{"compound": "bare Mo(110)", "system": "surface Mo atom (bonded to 10 Mo, and to N of the adsorbate; level with the adsorbate-free surface's top heavy atom) beside intact adsorbed trisilylamine, coverage 0.89 per nm²", "method": "r2SCAN on r2SCAN+rVV10 geometries", "remark": "partly dissociated, with a bond stretched by over 18%; at best metastable, as a reacted form is lower", "ground-state Bader charge of Mo [e]": 0.32, "Bader charge on core-ionised Mo, counting the hole's positive charge [e]": -0.18}